crystal, space group, theory, energy of formation [eV/atom]
SnScSbS₅, "P2₁/m, No. 11", HSE06+D3, -0.9
NbAl₂MnLi₃O₇, "R3m, No. 160", r2SCAN+U, -2.7
Os₂MnO₆, "P-31m, No. 162", r2SCAN+U, -1.4
Al₂Ag₃La₃, "P2₁/m, No. 11", r²SCAN, -0.4
Sn₂NiCo₃, "P2₁/m, No. 11", r²SCAN, 0.2
VAu5BeSb3, Pmm2, r2SCAN+rVV10, 0.0
Sn₂Au₇C, "P-1, No. 2", r²SCAN, 0.0
CoW₂MgP₄, "R-3m, No. 166", r2SCAN+rVV10, -0.5